At the r2SCAN meta-GGA level, Co substituting for Si at the coincidence interface of Si-terminated CoSi2(111) with N-terminated wurtzite AlN(000-1) (antisite at an Si site, 2.4 Å from the interface plane, 1.10 nm² of interface per antisite, matching 9:13 surface unit cells, rotated 13.9°, AlN at 0.7% and 0.7% strain) (remark: not checked against measurements; an idealized interface, with no sites tried inside the AlN) shows a segregation energy from a substitutional site in bulk CoSi2 (negative if bound) of -0.63 eV.
According to PBEsol ΔSCF on r2SCAN+rVV10 geometries, an F atom (in F4W; bonded to W; one of 4 alike) of the adsorbed product of the step WF5* → WF4* + F* (earlier: WF6 dissociates at its bond to F) on clean Ir(111) surface (surface concentration Γ = 0.98 nm⁻²) (remark: its lab check passed, but had no case like this; the product may have lower forms) has a core-level F 1s binding energy (from the Fermi level, calibrated to one measured line) of 684.25 eV.
At the rev-vdW-DF2 level, the reaction Ir(C2H4)2Cp(g) + 2 Al(C2H5)3(g) → IrAl(s) + Al(C2H5)2Cp(g) + 5 C2H4(g) + C2H6(g) + H2(g) (remark: this method missed its lab check, putting depositions too far uphill) shows an electronic reaction energy of -0.34 eV, a reaction free energy with each gas at 1 bar (200 °C) of -3.94 eV, a reaction free energy with each gas at 1 bar (300 °C) of -4.60 eV and a reaction free energy with each gas at 1 bar (400 °C) of -5.25 eV.
At the harmonic transition-state theory on RPBE//rev-vdW-DF2 level, the loss of one Cl atom from adsorbed TiCl4 to the N/Ti-terminated TiN(100) surface, leaving TiCl3* and Cl* shows a log10 of the forward rate constant in s⁻¹ (200 °C) of 1.3, a log10 of the forward rate constant in s⁻¹ (300 °C) of 3.4, a log10 of the forward rate constant in s⁻¹ (400 °C) of 4.9, a log10 of the backward rate constant in s⁻¹ (300 °C, per site at unit coverages) of 7.9 and a log10 of the reaction probability per collision from the gas (300 °C) of 0.0.